Computed values

Calculations on In2Ga3 (Fdd2) with r2SCAN yield a per-atom electron population of the occupied In(5s) states of 1.2, an occupied In 5s band centre relative to EF of -4.52 eV, a per-atom electron population of the occupied In(5p) states of 1.5, an occupied In 5p band centre relative to EF of -3.88 eV, a per-atom electron population of the occupied Ga(4s) states of 1.2 and an occupied Ga 4s band centre relative to EF of -5.69 eV.
With r2SCAN, we obtain for KLiInF5 (C2/c) a per-atom electron population of the occupied K(3p) states of 6.0, a K 3p-band center vs. VBM (occupied states) of -8.93 eV, a per-atom electron population of the occupied In(5s) states of 0.4, an In 5s-band center vs. VBM (occupied states) of -3.83 eV, a per-atom electron population of the occupied In(5p) states of 0.5 and an In 5p-band center vs. VBM (occupied states) of -2.10 eV.
With r2SCAN+U+rVV10, we obtain for PdCo2CsBr8 (R-3, rhombohedral) a per-atom electron population of the occupied Br(4p) states of 5.4 and a Br 4p-band center vs. VBM (occupied states) of -2.29 eV.
With r2SCAN, we obtain for ZnCaSrF6 (P-31c, trigonal) a per-atom electron population of the occupied Zn(3d) states of 10, a Zn 3d-band center vs. VBM (occupied states) of -2.45 eV, a per-atom electron population of the occupied F(2p) states of 5.8 and a F 2p-band center vs. VBM (occupied states) of -1.86 eV.
With r2SCAN+U, we obtain for Co(SO4)F (P-1) a per-atom electron population of the occupied Co(3d) states of 6.7, a Co 3d-band center vs. VBM (occupied states) of -4.89 eV, a per-atom electron population of the occupied S(3p) states of 1.2, a S 3p-band center vs. VBM (occupied states) of -6.27 eV, a per-atom electron population of the occupied O(2p) states of 4.9 and an O 2p-band center vs. VBM (occupied states) of -3.06 eV.
Calculations on RhNiFeTa (Pmmm, orthorhombic) with r2SCAN yield a per-atom electron population of the occupied Rh(4d) states of 8.3 and an occupied Rh 4d band centre relative to EF of -3.58 eV.
Calculations on InAu4Hf (C2/m, monoclinic) with r2SCAN yield a per-atom electron population of the occupied In(5p) states of 2.4 and an occupied In 5p band centre relative to EF of -4.26 eV.
With r2SCAN+U+rVV10, we obtain for N2H7VO5P (P21, monoclinic) a per-atom electron population of the occupied V(3d) states of 3.0, a V 3d-band center vs. VBM (occupied states) of -3.05 eV, a per-atom electron population of the occupied P(3p) states of 1.0, a P 3p-band center vs. VBM (occupied states) of -6.21 eV, a per-atom electron population of the occupied O(2p) states of 5.0 and an O 2p-band center vs. VBM (occupied states) of -3.85 eV.